Simulation summary

Crystal	Symmetry	Theory	Result
SrCaAg	I4mm	DFT-r2SCAN	absorptive part of the interband relative permittivity at 3 eV 2.7; absorptive part of the interband relative permittivity at 5 eV 3.2
LaAuGe3	Cmcm	DFT-r2SCAN	absorptive part of the interband relative permittivity at 3 eV 16; absorptive part of the interband relative permittivity at 5 eV 6.3
PdZn2In	P63/mmc	DFT-r2SCAN	absorptive part of the interband relative permittivity at 3 eV 12; absorptive part of the interband relative permittivity at 5 eV 5.4
SrPdAl	Pbcm	DFT-r2SCAN	absorptive part of the interband relative permittivity at 3 eV 6.2; absorptive part of the interband relative permittivity at 5 eV 4.9
V6FeRh	Cmmm	DFT-r2SCAN	absorptive part of the interband relative permittivity at 0.5 eV 89; absorptive part of the interband relative permittivity at 0.75 eV 73; absorptive part of the interband relative permittivity at 1 eV 60; absorptive part of the interband relative permittivity at 1.25 eV 51; absorptive part of the interband relative permittivity at 1.5 eV 50; absorptive part of the interband relative permittivity at 2 eV 31
ordered Cu2Ga0.5Al0.5	C2/m	DFT-r2SCAN	absorptive part of the interband relative permittivity at 3 eV 10; absorptive part of the interband relative permittivity at 5 eV 7.2
Sc6C2ON2	C2/m	DFT-r2SCAN	absorptive part of the interband relative permittivity at 0.5 eV 9.1; absorptive part of the interband relative permittivity at 0.75 eV 6.9; absorptive part of the interband relative permittivity at 1 eV 8.4; absorptive part of the interband relative permittivity at 1.25 eV 9.7; absorptive part of the interband relative permittivity at 1.5 eV 10; absorptive part of the interband relative permittivity at 2 eV 8.7
Mg2Pd3Sn2	R3m	DFT-r2SCAN	absorptive part of the interband relative permittivity at 3 eV 6.8; absorptive part of the interband relative permittivity at 5 eV 5.6